{"formula": "the aqueous cleavage of the Si-N bond of SiF3-NHBH2 (a cluster model of SiBN) by water", "case": "3 further explicit waters, in pure water, associative path", "xc": "ωB97M-V/SMD//B3LYP-D4", "remark": "this method missed its lab check; ωB97M-V's Si-N barriers are far below those from measured etch rates", "free energy of activation ΔG_act (25 °C, max. rise from reactants or any prior minimum) [kJ/mol]": 52.0, "log10 of the Eyring rate constant per bond (s⁻¹) in pure water at 25 °C": 3.7}
{"formula": "cleavage of the Si-H bond of SiH(CH3)2-H (a cluster model of hydrogen-rich SiC or SiCO) by OH⁻ in aqueous solution", "case": "associative pathway, 3 additional explicit waters, etchant concentration 1 mol/L", "xc": "ωB97M-V/SMD//B3LYP-D4", "remark": "this method missed its lab check", "free energy of activation ΔG_act (25 °C, max. rise from reactants or any prior minimum) [kJ/mol]": 75.6, "log10 of the Eyring rate constant per bond (s⁻¹) at 25 °C and 1 M etchant": -0.4, "decimal logarithm of the second-order Eyring rate coefficient per bond in dm³ mol⁻¹ s⁻¹ at 25 °C and infinite dilution": -0.4}
{"formula": "Si-H bond cleavage of cluster Si(GeH3)3-H (SiGe model) by F⁻(aq) with NH4⁺(aq)", "case": "associative route in 1 M pre-associated etchant with 3 extra explicit solvent waters", "xc": "PBE0-D3(BJ)/SMD//B3LYP-D4", "remark": "this method missed its lab check", "free energy of activation ΔG_act (25 °C, max. rise from reactants or any prior minimum) [kJ/mol]": 101.6, "lg(k/s⁻¹) per bond from Eyring theory at 25 °C and c(preassociated etchant) = 1 mol/L": -5.0}
{"formula": "the aqueous cleavage of the Si-O bond of Si(OSiH3)2(OH)-OH (a cluster model of SiO2) by water (helped by H3PO4)", "case": "3 further explicit waters, etchant at 1 mol/L, an alternative to the lowest path found, associative path", "xc": "ωB97M-V/C-PCM//B3LYP-D4", "remark": "this method missed its lab check", "free energy of activation ΔG_act (25 °C, max. rise from reactants or any prior minimum) [kJ/mol]": 87.6}
{"formula": "reaction of H2O2 with Y(OH)2(H2O)–OY(OH)2(H2O) (model compound for Y2O3) in water that cleaves the Y–O linkage but not the reagent's O–O bond", "case": "alternative path (not the lowest found) with the incoming ligand adding to the metal first, 3 extra explicit waters, 1 M etchant", "xc": "LC-ωPBE-D3(BJ)/SMD//B3LYP-D4", "remark": "this method missed its lab check; the metal has fewer neighbors than in many solids, so may react far more easily than its film; the metal may hold too few waters; ωB97M-V's barriers on metals are below measured ones; forms with a further bridge, which can be much lower, were left out", "free energy of activation ΔG_act (25 °C, max. rise from reactants or any prior minimum) [kJ/mol]": 46.9}
{"formula": "Si-Si bond cleavage in Si(SiH3)F2-SiH3 (a cluster model of silicon) by F⁻ in aqueous solution", "case": "with 2 extra explicit water molecules and 1 M etchant, via an associative route other than the lowest route identified", "xc": "DLPNO-CCSD(T)/CBS//B3LYP-D4 plus ωB97M-V/SMD solvation", "remark": "this method missed its lab check; rough, as a constrained structure stands in for a saddle", "free energy of activation ΔG_act (25 °C, max. rise from reactants or any prior minimum) [kJ/mol]": 59.6}
{"formula": "the aqueous cleavage of the Si-O bond of Si(OH)3-OH by water", "case": "4 further explicit waters, in pure water, associative path", "xc": "ωB97M-V/C-PCM//B3LYP-D4", "remark": "this method missed its lab check", "free energy of activation ΔG_act (25 °C, max. rise from reactants or any prior minimum) [kJ/mol]": 96.7, "log10 of the Eyring rate constant per bond (s⁻¹) in pure water at 25 °C": -4.2}
{"formula": "aqueous MoO2(OH)-OMoO2OH + OH⁻ reaction (Mo–O cleavage, MoO3 cluster model)", "case": "no additional explicit waters, 1 M etchant, hydrolysis path", "xc": "LC-ωPBE-D3(BJ)/SMD//B3LYP-D4", "remark": "this method missed its lab check; the metal has fewer neighbors than in many solids, so may react far more easily than its film; the metal may hold too few waters; with so few waters the barrier may be far off; ωB97M-V's barriers on metals are below measured ones; forms with a further bridge, which can be much lower, were left out", "free energy of activation ΔG_act (25 °C, max. rise from reactants or any prior minimum) [kJ/mol]": 22.1, "log10 of the Eyring rate constant per bond (s⁻¹) at 25 °C and 1 M etchant": 8.9}
{"formula": "the aqueous oxidation of the Si-Si bond of SiF3-SiH3 (a cluster model of silicon) by H2O2 with NH3", "case": "3 further explicit waters, etchant at 1 mol/L, its parts already together, multistep oxidation", "xc": "PBE0-D3(BJ)/SMD//B3LYP-D4", "remark": "this method missed its lab check; a deeper minimum may come first, from which it would be higher", "free energy of activation ΔG_act (25 °C, max. rise from reactants or any prior minimum) [kJ/mol]": 36.2, "lg(k/s⁻¹) per bond from Eyring theory at 25 °C and c(preassociated etchant) = 1 mol/L": 6.4}
{"formula": "GeH2(OH)-GeH3 as a germanium cluster model, Ge-Ge bond oxidized by H2O2(aq) with NH3(aq)", "case": "3 additional explicit waters, 1 M preassociated etchant, alternative (not the lowest) path, multistep oxidation", "xc": "LC-ωPBE-D3(BJ)/SMD//B3LYP-D4", "remark": "this method missed its lab check; ωB97M-V's barriers for Ge and SiGe are far above those from measured etch rates", "free energy of activation ΔG_act (25 °C, max. rise from reactants or any prior minimum) [kJ/mol]": 144.4}
{"formula": "wet-etch reaction in which liquid water breaks the Si-Si bond of silicon modeled as a SiH(SiH3)2-SiH3 cluster", "case": "no added explicit water, 1 mol L⁻¹ etchant, direct reaction path bypassing any adduct", "xc": "DLPNO-CCSD(T)/CBS//B3LYP-D4 plus ωB97M-V/SMD solvation", "remark": "this method missed its lab check", "free energy of activation ΔG_act (25 °C, max. rise from reactants or any prior minimum) [kJ/mol]": 194.2, "log10 of the Eyring rate constant per bond (s⁻¹) in pure water at 25 °C": -21.2}
{"formula": "aqueous cleavage of the Ge-Ge bond of GeH(GeH3)(OH)-GeH3 (a cluster model of germanium) by F⁻ with NH4⁺", "case": "microsolvated by 3 additional waters, 1 M etchant with its components preassociated, direct no-adduct channel other than the lowest identified", "xc": "LC-ωPBE-D3(BJ)/SMD//B3LYP-D4", "remark": "this method missed its lab check; ωB97M-V's barriers for Ge and SiGe are far above those from measured etch rates", "free energy of activation ΔG_act (25 °C, max. rise from reactants or any prior minimum) [kJ/mol]": 140.1}
{"formula": "aqueous Si–H hydrolysis on silicon with H3PO4 as promoter (cluster model: Si(SiH3)2F-H)", "case": "associative pathway, 3 additional explicit waters, etchant concentration 1 mol/L", "xc": "ωB97M-V/SMD//B3LYP-D4", "remark": "this method missed its lab check", "free energy of activation ΔG_act (25 °C, max. rise from reactants or any prior minimum) [kJ/mol]": 86.6, "log10 of the Eyring rate constant per bond (s⁻¹) at 25 °C and 1 M etchant": -2.4, "decimal logarithm of the second-order Eyring rate coefficient per bond in dm³ mol⁻¹ s⁻¹ at 25 °C and infinite dilution": -2.4}
{"formula": "aqueous Sc(OH)F(H2O)-NHSc(OH)2(H2O) + HF2⁻ reaction (Sc–N cleavage, ScN cluster model)", "case": "1 M etchant, 3 more waters treated explicitly, bond from the metal to the incoming group forms first", "xc": "ωB97M-V/C-PCM//B3LYP-D4", "remark": "this method missed its lab check; the metal has fewer neighbors than in many solids, so may react far more easily than its film; the metal may hold too few waters; ωB97M-V's barriers on metals are below measured ones; forms with a further bridge, which can be much lower, were left out", "free energy of activation ΔG_act (25 °C, max. rise from reactants or any prior minimum) [kJ/mol]": 62.6, "log10 of the Eyring rate constant per bond (s⁻¹) at 25 °C and 1 M etchant": 1.8}
{"formula": "cleavage of the Mo–O bond by H3PO4 in water for the MoO2(OH)-OMoO2OH cluster model of MoO3", "case": "without additional explicit water molecules, etchant 1 mol L⁻¹, route in which the metal binds the incoming group first", "xc": "r2SCAN-D4/SMD//B3LYP-D4", "remark": "this method missed its lab check; the metal has fewer neighbors than in many solids, so may react far more easily than its film; the metal may hold too few waters; ωB97M-V's barriers on metals are below measured ones; forms with a further bridge, which can be much lower, were left out", "free energy of activation ΔG_act (25 °C, max. rise from reactants or any prior minimum) [kJ/mol]": 35.0, "log10 of the Eyring rate constant per bond (s⁻¹) at 25 °C and 1 M etchant": 6.7}
{"formula": "the aqueous cleavage of the Si-N bond of SiF2-NH in the ring SiF2NH(SiH2NH)3 (a cluster model of silicon nitride) by water (helped by H3PO4)", "case": "3 further explicit waters, etchant at 1 mol/L, an alternative to the lowest path found, associative path", "xc": "ωB97M-V/SMD//B3LYP-D4", "remark": "this method missed its lab check; ωB97M-V's Si-N barriers are far below those from measured etch rates", "free energy of activation ΔG_act (25 °C, max. rise from reactants or any prior minimum) [kJ/mol]": 47.0}